Computed values

According to PBEsol+D3(BJ), trigonal ordered Sn0.25Ge0.25Si0.5O2 [P3] (at 8 GPa) has a calculated VBM–CBM gap of 3.18 eV.